Ga$_{7}$AlAs$_{8}$ (F-43m, cubic), bismuth dopant on an aluminum site, an ordered alloy
functional: G0W0@r2SCAN + r2SCAN relaxation energies
remark: spin-orbit coupling matters here, and is left out; not converged with the cell's size; not checked against measurements
(1+/2+) thermodynamic transition level above the valence band edge: 0.41 eV
(0/1+) thermodynamic transition level above the valence band edge: 0.92 eV

ordered Hf<sub>0.5</sub>Zr<sub>0.5</sub>O<sub>2</sub> (No. 7), Ta<sub>Hf</sub> center, total spin moment of 2 μB in the -1 charge state and 1 μB in the -2 charge state
functional: hybrid DFT (HSE06)
remark: one charge is never the lowest (negative U)
(2−/1−) thermodynamic transition level above the valence band edge: 5.24 eV
(2−/1−) thermodynamic transition level below the conduction band edge: 0.37 eV

monoclinic Ga<sub>2</sub>O<sub>3</sub>, Li<sub>Ga</sub>-V<sub>O</sub>, CN(Ga site) = 6 O at 2.00 Å on average, CN(O site) = 3 Ga at 1.87 Å on average, total moment 1 μ_B in the -1 charge state and 0 μ_B in the -2 charge state, using the metastable structure of the -1 charge state
functional: HISS
remark: one charge is never the lowest (negative U); this method missed its lab check
(2−/1−) thermodynamic transition level above the valence band edge: 3.26 eV
(2−/1−) thermodynamic transition level below the conduction band edge: 2.13 eV

normal spinel Al<sub>2</sub>MgO<sub>4</sub>, Si<sub>i</sub> center
functional: r2SCAN with HSE06 band edges
remark: a lower state may be missing; the host's gap may be too narrow
(0/2+) thermodynamic transition level above the valence band edge: 5.30 eV
(0/2+) thermodynamic transition level below the conduction band edge: 1.88 eV

OH on S's site in free-standing monolayer SnS (puckered)
functional: dielectric-dependent range-separated hybrid r2SCAN
remark: one charge is never the lowest in HSE06 (negative U); such values missed their lab check
(0/1+) thermodynamic transition level above the valence band edge: 1.94 eV
(0/1+) thermodynamic transition level below the conduction band edge: 1.14 eV
(+1/0) transition level referenced to vacuum: -3.73 eV
(1−/0) thermodynamic transition level above the valence band edge: 1.87 eV
(1−/0) thermodynamic transition level below the conduction band edge: 1.21 eV
(0/-1) transition level referenced to vacuum: -3.80 eV

zinc-blende GaSb (No. 216), Ru<sub>i</sub> center
functional: r2SCAN+rVV10 with HSE06 band edges
remark: an unsure finite-size correction; a lower state may be missing; spin-orbit coupling matters here, and is left out; less sure for a partly filled d or f shell; a charge may not be stable; the guest may have taken a host atom's site
(1+/2+) thermodynamic transition level above the valence band edge: 0.06 eV
(1+/2+) thermodynamic transition level below the conduction band edge: 0.82 eV

4H-SiC (No. 186), Mg<sub>Si</sub>-V<sub>Si</sub>, both on k sites of Si, spin moment 0 μB in charge state 0 and 1 μB in charge state -1, metastable in charge state -1
functional: DFT (r2SCAN)
remark: the same atoms are lower as another defect; the spin is unsure; may be a broken-symmetry spin state; this method missed its lab check
(1−/0) thermodynamic transition level above the valence band edge: 1.26 eV
(1−/0) thermodynamic transition level below the conduction band edge: 1.35 eV

amorphous La<sub>2</sub>O<sub>3</sub> with one added Ru atom, cell average, taking the minimum-energy configuration from each cell
functional: DFT (r2SCAN)
remark: not checked against measurements; a learned potential made the glass; charge or spin leaves the guest in some cells
(0/1+) thermodynamic transition level above the valence band edge: 2.70 eV

rhombohedral perovskite AlLaO<sub>3</sub>, N<sub>O</sub> center, total spin moment of 1 μB in the 0 charge state and 0 μB in the -1 charge state
functional: DFT (r2SCAN)
remark: this method missed its lab check
(1−/0) thermodynamic transition level above the valence band edge: 1.26 eV
(1−/0) thermodynamic transition level below the conduction band edge: 3.13 eV

monoclinic HfO<sub>2</sub>, Ag<sub>Hf</sub> center
functional: r2SCAN with HSE06 band edges
remark: less sure for a partly filled d or f shell; a charge may not be stable; the host's gap may be too narrow
(0/1+) thermodynamic transition level above the valence band edge: 1.09 eV
(0/1+) thermodynamic transition level below the conduction band edge: 4.59 eV
(1−/0) thermodynamic transition level above the valence band edge: 1.12 eV
(1−/0) thermodynamic transition level below the conduction band edge: 4.57 eV

sapphire (Al<sub>2</sub>O<sub>3</sub>), C<sub>O</sub>-H<sub>i</sub>, total spin moment of 1 μB in the -2 charge state and 0 μB in the -3 charge state
functional: hybrid DFT (HSE06)
remark: one charge is never the lowest (negative U); the pair isn't bound at some charges
(3−/2−) thermodynamic transition level above the valence band edge: 5.38 eV
(3−/2−) thermodynamic transition level below the conduction band edge: 2.74 eV

amorphous Na<sub>2</sub>Si<sub>2</sub>O<sub>5</sub> with one added Rh atom, cell average, taking the minimum-energy configuration from each cell
functional: DD-PBE0 on r2SCAN geometries
remark: not checked against measurements; a learned potential made the glass
(2+/3+) thermodynamic transition level above the valence band edge: 1.92 eV
(1+/2+) thermodynamic transition level above the valence band edge: 4.21 eV
(1−/1+) thermodynamic transition level above the valence band edge: 5.69 eV

tetragonal HfSiO<sub>4</sub> (No. 141), Be<sub>Hf</sub> center
functional: DD-RSH-CAM
remark: a charge may not be stable
(1−/0) thermodynamic transition level above the valence band edge: 2.52 eV
(1−/0) thermodynamic transition level below the conduction band edge: 6.37 eV
(2−/1−) thermodynamic transition level above the valence band edge: 2.73 eV
(2−/1−) thermodynamic transition level below the conduction band edge: 6.16 eV

cubic ordered Ga<sub>0.75</sub>Al<sub>0.25</sub>P (No. 215), Cu<sub>i</sub> center, alloy with an ordered atomic arrangement
functional: r2SCAN with HSE06 band edges
remark: a lower state may be missing; less sure for a partly filled d or f shell; may be too deep; only probably shallow
(0/1+) thermodynamic transition level above the valence band edge: 2.17 eV
(0/1+) thermodynamic transition level below the conduction band edge: 0.12 eV

an adatom of H on free-standing monolayer WSi2N4
functional: dielectric-dependent range-separated hybrid r2SCAN
remark: one charge is never the lowest in HSE06 (negative U); such values missed their lab check
(0/1+) thermodynamic transition level above the valence band edge: 1.72 eV
(0/1+) thermodynamic transition level below the conduction band edge: 1.54 eV
(+1/0) transition level referenced to vacuum: -4.07 eV
(1−/0) thermodynamic transition level above the valence band edge: 1.09 eV
(1−/0) thermodynamic transition level below the conduction band edge: 2.17 eV
(0/-1) transition level referenced to vacuum: -4.70 eV

β-Si<sub>3</sub>N<sub>4</sub>, C<sub>N</sub>-Ge<sub>Si</sub>, lowest-energy configuration for each charge state
functional: hybrid DFT (HSE06)
remark: not checked against measurements
(0/1+) thermodynamic transition level above the valence band edge: 1.22 eV
pressure coefficient of ε(+1/0) − E<sub>V</sub>: 18 meV/GPa
d(E<sub>C</sub> − E<sub>T</sub>)/dp, +1/0 level: -4 meV/GPa